DFT results

According to DFT (r2SCAN), the (0001) surface of Mn2Fe2Co (R-3m) (9.9 Å film) has a theoretical band gap of 0.00 eV.
According to HSE03, Ga2Al3PSb4 (C2) has a theoretical band gap of 0.90 eV.
According to HSE12, the (11-20) surface of In4P3As (R3m) (4.2 Å film) has a theoretical band gap of 2.62 eV.
At the PBEsol+DMFT level, the (100) surface of SrPdMnGe₂ (I-4m2, no. 119) (d_slab = 6.4 Å) shows a theoretical band gap of 0.00 eV.
According to hybrid DFT (HSE06), the (010) surface of Ti₃C₂N (Immm, no. 71) (d_slab = 4.3 Å) has a theoretical band gap of 0.00 eV.
According to HISS, the (11-20) surface of Ta3Cu2Al3 (P3m1) (6.5 Å film) has a theoretical band gap of 0.00 eV.
According to mBEEF, a (0001) thin film of Ca₄Pt₂Pd (around 8 Å in thickness, indices relative to the ordered structure's axes, outermost Ca exchanged for Sr) has a theoretical band gap of 0.00 eV.
According to HISS, a (100) film of La3PtTe2 (about 9 Å thick (on the ordered crystal's own axes)) has a theoretical band gap of 0.00 eV.
At the DFT (r2SCAN) level, the (10-10) surface of Y3NiCu2Al3 (P-62m) (6.0 Å film) shows a theoretical band gap of 0.00 eV.
At the hybrid DFT (HSE06) level, a (110) thin film of Ti₃Co₂Cu (approx. thickness 8 Å, Ir instead of the outermost Co) shows a theoretical band gap of 0.00 eV.
At the BEEF-vdW level, FeCo₂Pt₅Ni₂ (P4/mmm, no. 123) shows a theoretical band gap of 0.00 eV.
According to hybrid DFT (HSE06), K₃Sb₂ (C2/c, no. 15) has a theoretical band gap of 0.00 eV.